| Compound | Space group | Case | Theory | {105} Wulff area fraction [%] |
|---|---|---|---|---|
| Sc2InSe | P63/mmc | face: (1 0 5) | r²SCAN+rVV10 | 2.7 |